First-principles data

HSEsol gives ScSi2 (Cmcm) (on the lattice of ScGe2) a density of states within about 0.2 eV of the Fermi level of 0.313 states/eV per atom.